Relaxed structures from a DFT study of B at the coincidence interface of Mo(110) with TiN(001)

They can include metastable forms and reference structures, such as a clean host or a free molecule. Learned potentials proposed many of the starting structures, and made any amorphous part.

A slab (BMo70N40Ti40), relaxed in r2SCAN with the first 32 atoms held:
151
Lattice="8.1857 0 0 1.819 10.29 0 0 0 33.25" pbc="T T F"
N 4.089 0.005 12.863
N 6.086 2.062 12.922
N 3.911 8.238 12.922
N 8.182 0.005 13.041
Ti 6.168 0.064 13.035
Ti 4.034 2.011 12.991
Ti 6.02 4.098 13.034
Ti 3.977 6.202 13.034
Ti 5.963 8.289 12.991
Ti 3.829 10.236 13.035
N 2.019 2.01 13.082
Ti 8.172 2.113 13.133
N 4.009 4.092 13.115
N 8.086 4.113 13.121
Ti 1.993 4.152 13.093
Ti 8.005 6.148 13.093
N 1.911 6.187 13.121
N 5.988 6.208 13.115
Ti 1.825 8.187 13.133
N 7.979 8.29 13.082
Mo 4.084 3.924 15.32
Mo 5.913 6.376 15.32
Mo 2.296 1.404 15.428
Mo 7.701 8.896 15.428
Mo 7.676 1.217 15.636
Mo 5.024 1.285 15.592
Mo 6.889 3.854 15.612
Mo 3.108 6.446 15.612
Mo 4.973 9.015 15.592
Mo 2.321 9.083 15.636
Mo 1.295 3.851 15.683
Mo 8.702 6.449 15.683
B 6.043 4.146 5.338
N 2.042 0.009 6.507
N 6.136 0.007 6.488
N 4.037 2.056 6.55
N 1.951 4.126 6.505
N 1.858 8.235 6.517
N 5.952 8.237 6.492
Ti 6.096 2.035 6.584
N 8.147 2.053 6.556
Ti 3.963 4.132 6.595
Ti 8.126 4.125 6.605
N 3.942 6.194 6.578
Ti 5.992 6.212 6.585
N 8.051 6.192 6.581
Ti 0 0.004 6.693
Ti 4.082 0.005 6.671
Ti 1.997 2.063 6.707
Ti 1.905 6.186 6.72
Ti 3.9 8.238 6.688
Ti 8.004 8.238 6.705
N 6.043 4.125 6.751
Ti 2.041 0.005 8.721
N 4.088 0.008 8.677
Ti 6.135 0.006 8.717
N 8.182 0.008 8.714
N 1.997 2.067 8.732
Ti 4.049 2.072 8.722
N 6.091 2.062 8.683
Ti 8.132 2.073 8.729
N 3.995 4.124 8.726
Ti 6.043 4.128 8.688
N 8.094 4.125 8.723
N 1.906 6.18 8.742
N 5.998 6.182 8.727
Ti 8.036 6.176 8.75
Ti 1.854 8.238 8.73
N 3.905 8.235 8.7
Ti 5.959 8.234 8.72
N 8.001 8.233 8.734
Ti 1.953 4.122 8.759
Ti 3.962 6.171 8.75
Ti 4.089 0.007 10.824
Ti 3.897 8.239 10.838
N 2.038 0.006 10.874
N 6.139 0.01 10.869
Ti 8.181 0.009 10.856
Ti 1.99 2.062 10.861
N 4.045 2.067 10.876
Ti 6.103 2.062 10.864
N 8.14 2.063 10.911
N 1.95 4.121 10.926
Ti 3.997 4.118 10.942
N 6.047 4.125 10.898
Ti 8.097 4.113 10.911
Ti 1.9 6.183 10.866
N 3.953 6.175 10.909
N 8.045 6.18 10.937
N 1.857 8.237 10.905
N 5.956 8.232 10.866
Ti 8.007 8.243 10.866
Ti 6.005 6.178 10.951
Mo 4.088 0.005 17.675
Mo 3.176 2.6 17.726
Mo 5.878 2.579 17.711
Mo 4.998 5.15 17.71
Mo 4.117 7.72 17.711
Mo 6.819 7.7 17.726
Mo 1.367 0.044 17.777
Mo 0.459 2.551 17.788
Mo 2.303 5.143 17.765
Mo 7.692 5.156 17.766
Mo 9.537 7.749 17.788
Mo 8.63 10.255 17.778
Mo 2.293 1.28 19.976
Mo 4.993 1.293 19.977
Mo 7.706 1.288 19.985
Mo 1.355 3.856 19.974
Mo 4.1 3.859 19.971
Mo 6.816 3.864 19.972
Mo 3.178 6.434 19.972
Mo 5.894 6.44 19.971
Mo 8.639 6.442 19.974
Mo 2.289 9.009 19.985
Mo 5.001 9.005 19.977
Mo 7.701 9.018 19.976
Mo 1.353 0.009 22.208
Mo 4.087 0.003 22.249
Mo 0.46 2.576 22.197
Mo 3.173 2.583 22.209
Mo 5.881 2.554 22.209
Mo 4.997 5.148 22.193
Mo 7.717 5.137 22.182
Mo 2.276 5.16 22.183
Mo 4.112 7.742 22.21
Mo 6.82 7.714 22.209
Mo 9.533 7.721 22.197
Mo 8.64 10.289 22.208
Mo 2.28 1.269 24.446
Mo 7.689 1.312 24.427
Mo 1.337 3.864 24.417
Mo 4.103 3.854 24.435
Mo 6.823 3.873 24.381
Mo 3.17 6.422 24.381
Mo 5.89 6.442 24.435
Mo 8.656 6.431 24.416
Mo 2.302 8.985 24.427
Mo 7.712 9.026 24.447
Mo 4.989 1.31 24.471
Mo 5.003 8.985 24.472
Mo 3.041 2.573 26.507
Mo 8.607 2.612 26.513
Mo 1.385 7.68 26.512
Mo 6.952 7.719 26.509
Mo 1.162 0.103 26.575
Mo 2.33 5.085 26.559
Mo 7.661 5.207 26.557
Mo 8.829 10.192 26.575
Mo 5.405 4.012 26.747
Mo 4.585 6.281 26.748

A slab (BMo70N40Ti40), relaxed in r2SCAN with the first 32 atoms held:
151
Lattice="8.1857 0 0 1.819 10.29 0 0 0 33.25" pbc="T T F"
N 4.089 0.005 12.863
N 6.086 2.062 12.922
N 3.911 8.238 12.922
N 8.182 0.005 13.041
Ti 6.168 0.064 13.035
Ti 4.034 2.011 12.991
Ti 6.02 4.098 13.034
Ti 3.977 6.202 13.034
Ti 5.963 8.289 12.991
Ti 3.829 10.236 13.035
N 2.019 2.01 13.082
Ti 8.172 2.113 13.133
N 4.009 4.092 13.115
N 8.086 4.113 13.121
Ti 1.993 4.152 13.093
Ti 8.005 6.148 13.093
N 1.911 6.187 13.121
N 5.988 6.208 13.115
Ti 1.825 8.187 13.133
N 7.979 8.29 13.082
Mo 4.084 3.924 15.32
Mo 5.913 6.376 15.32
Mo 2.296 1.404 15.428
Mo 7.701 8.896 15.428
Mo 7.676 1.217 15.636
Mo 5.024 1.285 15.592
Mo 6.889 3.854 15.612
Mo 3.108 6.446 15.612
Mo 4.973 9.015 15.592
Mo 2.321 9.083 15.636
Mo 1.295 3.851 15.683
Mo 8.702 6.449 15.683
N 2.042 0.005 6.498
N 6.136 0.005 6.499
N 4.043 2.067 6.505
N 8.138 2.067 6.509
N 1.952 4.123 6.532
N 6.045 4.124 6.524
N 3.952 6.176 6.524
N 8.045 6.177 6.533
N 1.859 8.233 6.509
N 5.954 8.233 6.505
Ti 4.089 0.005 6.669
Ti 8.182 0.005 6.69
Ti 1.997 2.068 6.703
Ti 6.091 2.07 6.685
Ti 3.998 4.124 6.713
Ti 8.091 4.125 6.714
Ti 1.906 6.175 6.714
Ti 5.999 6.175 6.713
Ti 3.906 8.231 6.685
Ti 8 8.232 6.703
Ti 2.038 0.005 8.713
N 4.089 0.005 8.677
Ti 6.14 0.005 8.713
N 8.182 0.005 8.716
N 1.997 2.065 8.735
Ti 4.042 2.066 8.722
N 6.092 2.065 8.701
Ti 8.14 2.064 8.722
Ti 1.952 4.12 8.746
Ti 6.044 4.125 8.739
N 8.092 4.122 8.747
N 1.905 6.178 8.747
Ti 3.953 6.175 8.74
Ti 8.044 6.179 8.747
Ti 1.857 8.236 8.722
N 3.905 8.235 8.701
Ti 5.955 8.234 8.722
N 8.001 8.235 8.735
N 3.998 4.122 8.752
N 5.999 6.178 8.752
Ti 4.089 0.005 10.83
Ti 6.102 2.06 10.843
Ti 3.895 8.24 10.843
N 2.038 0.005 10.872
N 6.14 0.005 10.872
Ti 8.182 0.005 10.861
Ti 1.989 2.057 10.879
N 4.042 2.064 10.872
N 8.141 2.062 10.904
N 1.95 4.12 10.932
Ti 3.994 4.117 10.909
N 6.047 4.124 10.903
Ti 8.098 4.113 10.885
Ti 1.899 6.186 10.885
N 3.951 6.176 10.903
Ti 6.003 6.183 10.91
N 8.047 6.18 10.932
N 1.856 8.238 10.905
N 5.955 8.236 10.872
Ti 8.008 8.243 10.879
Mo 4.089 0.008 17.676
Mo 3.176 2.603 17.726
Mo 5.878 2.583 17.715
Mo 4.998 5.149 17.715
Mo 4.117 7.719 17.713
Mo 6.822 7.699 17.73
Mo 1.368 0.046 17.774
Mo 0.458 2.556 17.793
Mo 2.301 5.144 17.767
Mo 7.695 5.159 17.766
Mo 9.54 7.749 17.788
Mo 8.632 10.256 17.776
Mo 2.291 1.291 19.975
Mo 4.999 1.298 19.964
Mo 7.714 1.29 19.976
Mo 1.356 3.861 19.979
Mo 4.089 3.872 19.974
Mo 6.812 3.867 19.981
Mo 3.187 6.438 19.981
Mo 5.896 6.442 19.972
Mo 8.642 6.438 19.986
Mo 2.288 9.01 19.98
Mo 5.002 9.01 19.97
Mo 7.706 9.015 19.971
Mo 1.358 0.003 22.209
Mo 6.82 0.012 22.206
Mo 0.461 2.586 22.195
Mo 3.181 2.583 22.206
Mo 5.9 2.579 22.2
Mo 7.717 5.149 22.195
Mo 2.285 5.167 22.216
Mo 5.001 5.155 22.214
Mo 4.096 7.725 22.218
Mo 6.813 7.724 22.207
Mo 9.544 7.733 22.196
Mo 5.902 10.287 22.216
Mo 2.272 1.289 24.445
Mo 4.994 1.299 24.444
Mo 7.728 1.294 24.444
Mo 1.359 3.869 24.438
Mo 6.835 3.863 24.424
Mo 8.623 6.443 24.385
Mo 2.298 8.985 24.449
Mo 7.725 9.023 24.44
Mo 4.078 3.882 24.48
Mo 3.156 6.433 24.461
Mo 5.885 6.445 24.469
Mo 5.002 8.993 24.47
B 1.843 5.456 26.062
Mo 1.361 0.047 26.525
Mo 6.855 0.008 26.55
Mo 4.112 0.086 26.535
Mo 0.46 2.543 26.545
Mo 3.176 2.554 26.531
Mo 5.109 5.027 26.544
Mo 7.744 5.15 26.547
Mo 6.948 7.688 26.548
Mo 9.443 7.656 26.508
Mo 5.903 2.648 26.579

A slab (Mo70N40Ti40), relaxed in r2SCAN with the first 32 atoms held:
150
Lattice="8.1857 0 0 1.819 10.29 0 0 0 33.25" pbc="T T F"
N 4.089 0.005 12.863
N 6.086 2.062 12.922
N 3.911 8.238 12.922
N 8.182 0.005 13.041
Ti 6.168 0.064 13.035
Ti 4.034 2.011 12.991
Ti 6.02 4.098 13.034
Ti 3.977 6.202 13.034
Ti 5.963 8.289 12.991
Ti 3.829 10.236 13.035
N 2.019 2.01 13.082
Ti 8.172 2.113 13.133
N 4.009 4.092 13.115
N 8.086 4.113 13.121
Ti 1.993 4.152 13.093
Ti 8.005 6.148 13.093
N 1.911 6.187 13.121
N 5.988 6.208 13.115
Ti 1.825 8.187 13.133
N 7.979 8.29 13.082
Mo 4.084 3.924 15.32
Mo 5.913 6.376 15.32
Mo 2.296 1.404 15.428
Mo 7.701 8.896 15.428
Mo 7.676 1.217 15.636
Mo 5.024 1.285 15.592
Mo 6.889 3.854 15.612
Mo 3.108 6.446 15.612
Mo 4.973 9.015 15.592
Mo 2.321 9.083 15.636
Mo 1.295 3.851 15.683
Mo 8.702 6.449 15.683
N 2.042 0.005 6.498
N 6.136 0.005 6.499
N 4.043 2.067 6.505
N 8.138 2.067 6.509
N 1.952 4.123 6.532
N 6.045 4.124 6.524
N 3.952 6.176 6.524
N 8.045 6.177 6.532
N 1.859 8.233 6.509
N 5.954 8.233 6.505
Ti 4.089 0.005 6.669
Ti 8.182 0.005 6.69
Ti 1.997 2.068 6.703
Ti 6.091 2.07 6.685
Ti 3.998 4.124 6.713
Ti 8.091 4.125 6.714
Ti 1.906 6.175 6.714
Ti 5.999 6.175 6.712
Ti 3.906 8.23 6.685
Ti 8 8.232 6.703
Ti 2.038 0.004 8.713
N 4.089 0.005 8.677
Ti 6.14 0.005 8.713
N 8.182 0.005 8.716
N 1.997 2.065 8.735
Ti 4.042 2.066 8.722
N 6.092 2.065 8.701
Ti 8.14 2.064 8.722
Ti 1.952 4.12 8.746
Ti 6.044 4.125 8.739
N 8.092 4.122 8.747
N 1.905 6.178 8.747
Ti 3.953 6.175 8.739
Ti 8.044 6.179 8.747
Ti 1.857 8.236 8.722
N 3.905 8.235 8.701
Ti 5.955 8.234 8.722
N 8 8.235 8.736
N 3.998 4.122 8.752
N 5.999 6.178 8.752
Ti 4.089 0.005 10.831
Ti 6.103 2.06 10.843
Ti 3.895 8.24 10.843
N 2.038 0.005 10.872
N 6.14 0.005 10.872
Ti 8.182 0.005 10.861
Ti 1.989 2.057 10.879
N 4.042 2.064 10.872
N 8.141 2.062 10.904
N 1.95 4.12 10.932
Ti 3.994 4.117 10.909
N 6.046 4.124 10.903
Ti 8.098 4.114 10.885
Ti 1.9 6.186 10.885
N 3.951 6.176 10.903
Ti 6.003 6.183 10.91
N 8.046 6.18 10.932
N 1.856 8.238 10.905
N 5.955 8.236 10.872
Ti 8.008 8.243 10.879
Mo 4.088 0.003 17.676
Mo 3.173 2.6 17.725
Mo 5.877 2.581 17.713
Mo 4.997 5.147 17.717
Mo 4.116 7.715 17.712
Mo 6.821 7.694 17.728
Mo 1.367 0.042 17.773
Mo 0.455 2.552 17.79
Mo 2.298 5.141 17.767
Mo 7.694 5.157 17.767
Mo 9.538 7.745 17.79
Mo 8.631 10.252 17.776
Mo 2.283 1.288 19.97
Mo 4.993 1.294 19.959
Mo 7.712 1.285 19.972
Mo 1.355 3.86 19.984
Mo 4.087 3.867 19.972
Mo 6.816 3.858 19.977
Mo 3.181 6.433 19.984
Mo 5.893 6.437 19.976
Mo 8.64 6.432 19.989
Mo 2.287 8.999 19.982
Mo 5 9.004 19.968
Mo 7.703 9.01 19.97
Mo 6.814 0.002 22.189
Mo 0.463 2.588 22.206
Mo 3.18 2.578 22.203
Mo 5.903 2.572 22.189
Mo 5.005 5.14 22.2
Mo 2.282 5.16 22.234
Mo 7.721 5.152 22.209
Mo 4.077 7.706 22.231
Mo 6.809 7.711 22.206
Mo 9.527 7.723 22.204
Mo 3.17 10.285 22.203
Mo 5.892 10.279 22.2
Mo 2.268 1.288 24.434
Mo 4.988 1.283 24.426
Mo 7.727 1.29 24.426
Mo 4.07 3.873 24.445
Mo 6.826 3.853 24.407
Mo 3.175 6.429 24.416
Mo 5.888 6.442 24.442
Mo 8.649 6.424 24.445
Mo 2.284 8.991 24.444
Mo 7.707 9.013 24.405
Mo 1.363 3.865 24.46
Mo 4.985 8.996 24.458
Mo 1.349 0.033 26.517
Mo 4.098 0.068 26.516
Mo 3.179 2.533 26.52
Mo 8.617 2.504 26.516
Mo 5.878 2.614 26.566
Mo 5.205 5.007 26.591
Mo 7.612 5.166 26.572
Mo 6.915 7.697 26.571
Mo 9.324 7.852 26.587
Mo 8.655 10.248 26.564
